Simulation summary

| formula | space group | method | remark | result |
|---|---|---|---|---|
| ScSi/CdZnTe2(001) interface | - | r²SCAN | - | interface energy E_int 0.143 J m⁻² |
| Ni3Sn4(100) grown on CdSiAs2(110) | - | r²SCAN+rVV10 | - | minimum distance across the interface d_min 2.31 Å; interface dipole Δ -0.404 eV |
| AlOCl on WSeTe | - | r²SCAN+rVV10 with HSE06 band edges | this method failed a lab check: barrier for holes | valence band lineup (WSeTe measured from AlOCl) 4.29 eV |
| AcOBr(001) grown on Si(100) | - | r²SCAN+rVV10 | - | work of interfacial separation 0.434 J m⁻²; minimum distance across the interface d_min 2.64 Å; interface dipole Δ -0.579 eV |
| LaOBr/HfSe3 heterobilayer | - | r²SCAN+rVV10 | - | E_bind 12.6 meV Å⁻²; d_int 3.53 Å; interface dipole Δ -0.0265 eV |
| Ga0.75Al0.25N/Ga0.9375Al0.0625N heterostructure, strained to GaN (0001) | - | HSE06+SOC | this method failed a lab check: barrier for holes | valence band lineup (Ga0.75Al0.25N measured from Ga0.9375Al0.0625N) -0.127 eV |
| I41/amd Sn(110) on I4/mmm Pt2Si(112) | - | r²SCAN+rVV10 | - | work of interfacial separation 2.16 J m⁻²; minimum distance across the interface d_min 2.76 Å; contact potential difference Φ(Sn) − Φ(Pt2Si) -0.765 eV |
| P-3m1 La2O3(0001) on Pn-3m Ag2O(100) | - | r²SCAN+rVV10 | - | work of interfacial separation 1.00 J m⁻²; minimum distance across the interface d_min 2.13 Å; interface dipole Δ 0.181 eV |
| AuSn(0001) grown on K2Te(111) | - | r²SCAN+rVV10 | this method failed a lab check: work of separation | work of interfacial separation 0.311 J m⁻² |
| Ti5Si3(10-10)/BaZnF4(010) stack | - | r²SCAN+rVV10 with HSE06 band edges | this method failed a lab check: a barrier's change between two metals on one substrate | φBn 0.329 eV; φBp 6.84 eV |
| SrO2(001) grown on monoclinic BiVO4(010) | - | r²SCAN+rVV10 | - | work of interfacial separation 0.780 J m⁻²; minimum distance across the interface d_min 2.59 Å; interface dipole Δ -0.709 eV |
| Bi3CuTi5 | P6_3/mcm | r²SCAN | - | work of adhesion to MgO(001) (r2SCAN) 0.12 J m⁻²; γ_int with MgO(001) (r²SCAN) 1.94 J m⁻²; r2SCAN ratio of work of adhesion on MgO(001) to work of cohesion 0.06 |